DFT results

| Compound | Case | Functional | Elastic strain energy [meV/atom] | Average of the two in-plane principal stresses (tension taken as positive) [GPa] |
|---|---|---|---|---|
| chalcopyrite CdSiAs2 | +2% biaxial strain in the (100) plane, other dimensions held | DFT (r2SCAN) | 8.659 | 2.767 |